First-principles data

According to r²SCAN, a Ni atom occupying an Al lattice site in Nb2AlC MAX phase (1 of 8 replaced) has a DOS near E_F (about ±0.4 eV) of 0.431 states/eV per atom.